Simulation summary

1. RhIrTiMg (F-43m, no. 216): r²SCAN+SOC N(E) within ~0.4 eV of EF 0.210 states/eV per atom
2. CaAgGe2 (P21/m), (010) surface, 4.2 Å film: HISS theoretical band gap 0.0 eV
3. InAl5Ga6Zn4 (C2/m, no. 12): MACE-MPA-0 (machine-learned potential) cell volume per atom 18 Å³ per atom
4. MgSr2H6 (P-3m1, no. 164): r²SCAN cell volume per atom 12 Å³ per atom
5. chalcopyrite MgSiP2 (I-42d), Mo substituting for Mg, 6.25% Mo: HISS (remark: doubtful) theoretical maximum gap around the Fermi energy 1.352 eV; vs measured: undoped MgSiP2 (chalcopyrite, I-42d): band gap = 2.03 eV
6. Mg5IrPt4 (P4/mmm): HSE (remark: doubtful) N(E) within ~0.4 eV of EF 0.268 states/eV per atom
7. PtHf3S8 (C2/m, no. 12), Bi atom occupying a S lattice site (site 3 of 4), 1/24 substitution: rVV10 (remark: doubtful) ΔE_sub 2.5 eV
8. Bi2Ca2Sr2S(100) surface (I4/mmm, no. 139), 7.8 Å thick film: BEEF-vdW (remark: doubtful: it includes the strain energy of another functional's geometry) surface energy 0.7 J/m²
9. GeSi13C2 (Cm), neutral C-on-Si antisite (site 6 of 10), 32-atom cell: GGA-PBEsol N(E) within ~0.4 eV of EF 0.141 states/eV per atom
10. ZrSnTe4 (Cmc21), sheet, 2 layers: HSE12 theoretical Eg^dir 1.194 eV
11. InScS2(11-20) surface (R-3m, no. 166), 7.4 Å thick film: LAK ionization energy 4.9 eV
12. Ag3Au2La4 (P-3m1, no. 164): PET-OMAD-S (machine-learned potential) elastic stiffness coefficient c44 12.79 GPa, isotropic Poisson ratio (VRH) 0.392, isotropic aggregate VP 2.995 km/s, transverse sound velocity vt of the polycrystalline aggregate 1.262 km/s, Debye temperature from elastic constants 145.6 K
13. Pt9Sn2Bi (P4/mmm), neutral C interstitial, 24-atom cell, from the pure elements: r²SCAN+SOC (remark: doubtful: it includes the strain energy of another functional's geometry) E_f 2.7 eV
14. L21 GaPd2Sc(110) surface, 20.0 Å thick film: HSE theoretical band gap 0.0 eV
15. CaSr6Ba2 (C2/m, no. 12): r²SCAN+SOC (remark: doubtful: it includes the strain energy of another functional's geometry) heat of formation 0.0 eV per atom
16. SrAu2SnSe4 (I222), (010) surface, 7.9 Å film: SOGGA ionization energy 5.5 eV